Simulation summary

In_4 cluster adsorbed on a freestanding MoS2 monolayer with a top-side S vacancy concentration of 1/16 (without surface reaction) was studied in DFT-PBEsol (remark: the same calculation in r2SCAN+rVV10 missed its lab check; the flat form isn't level), where its energy of the heaped or upright form less the flat-lying form equals 0.39 eV.
Within DFT-PBEsol, Fe_6 on clean Ti-terminated TiN(111) (without surface reaction) (remark: the same calculation in r2SCAN+rVV10 missed its lab check; the slab's magnetism may be an artefact; its magnetic state differs between methods) is found to have an energy of the heaped or upright form less the flat-lying form of 0.43 eV.
Within rev-vdW-DF2, a 6-atom Mo cluster on α-cristobalite SiO2(101) with 4.9 F per nm² (unreacted with the surface) (remark: the same calculation in r2SCAN+rVV10 missed its lab check; rests on an intact structure that is metastable against reacting with the surface; the flat form isn't level) is found to have an energy of the heaped or upright form less the flat-lying form of -2.95 eV.
Within rev-vdW-DF2, Bi4 cluster adsorbed on the clean (-111) surface of monoclinic HfO2 (without surface reaction) (remark: the same calculation in r2SCAN+rVV10 missed its lab check) is found to have an energy of the heaped or upright form less the flat-lying form of -0.81 eV.
Within DFT-PBEsol, a 4-atom Au cluster on Ru(0001) (unreacted with the surface) (remark: the same calculation in r2SCAN+rVV10 missed its lab check; a larger cell may hold a lower, longer shape) is found to have an energy of the heaped or upright form less the flat-lying form of 0.67 eV.
Within DFT-PBEsol, Ag5 cluster on W(110) (without surface reaction) (remark: the same calculation in r2SCAN+rVV10 missed its lab check) is found to have an energy of the heaped or upright form less the flat-lying form of 0.88 eV.
Within r²SCAN+rVV10, Au3 cluster on Pt(111) (without surface reaction) (remark: this method missed its lab check; the program warned about an electronic state) is found to have an energy of the heaped or upright form less the flat-lying form of 0.74 eV.
Pt_4 cluster on the clean Ta-terminated θ-TaN(0001) surface (without surface reaction) was studied in RPBE (remark: the same calculation in r2SCAN+rVV10 missed its lab check), where its energy of the heaped or upright form less the flat-lying form equals 2.25 eV.
Within r²SCAN+rVV10, Rh_6 on clean W-terminated WC(0001) (without surface reaction) (remark: this method missed its lab check; a larger cell may hold a lower, longer shape) is found to have an energy of the heaped or upright form less the flat-lying form of 2.69 eV.
a 5-atom Rh cluster on bare rutile TiO2(110) (unreacted with the surface) was studied in r²SCAN+rVV10 (remark: this method missed its lab check; the program warned about an electronic state; depends on the slab's thickness), where its energy of the heaped or upright form less the flat-lying form equals -0.82 eV.
a 6-atom Cu cluster on Si(100)-(2×1), with one OH and one H on each dimer, and every OH on the same side of the row (unreacted with the surface) was studied in rev-vdW-DF2 (remark: the same calculation in r2SCAN+rVV10 missed its lab check; an atom lies within the surface; rests on an intact structure that is metastable against reacting with the surface; the flat form isn't level), where its energy of the heaped or upright form less the flat-lying form equals -0.02 eV.
Within r²SCAN+rVV10, W_4/β-Si3N4(10-10) with surface NH2 and NH densities of 4.5 and 4.5 nm⁻², respectively (without surface reaction) (remark: this method missed its lab check; rests on an intact structure that is metastable against reacting with the surface; the flat form isn't level) is found to have an energy of the heaped or upright form less the flat-lying form of -0.32 eV.